crystal & space group & method & enthalpy of formation [eV/atom] \\
\hline
LuTh2SiC & Cmcm & DFT (r2SCAN) & -0.51 \\
W3Te3Se & R-3 & r²SCAN+rVV10 & -0.13 \\
LiSrAs & Pnma & r²SCAN+rVV10 & -1.22 \\
BaSrCoUO6 & P-1 & r²SCAN+U & -2.94 \\
Nb49Ge23 & Pm & DFT (r2SCAN) & -0.46 \\
Li$_{2}$CaGeO$_{4}$ & I-42m & DFT (r2SCAN) & -2.45 \\
Ba3Ga2N4 & Pnna & DFT (r2SCAN) & -0.72 \\
Al$_{2}$TeO$_{6}$ & P-31m & hybrid DFT (HSE06) & -2.13 \\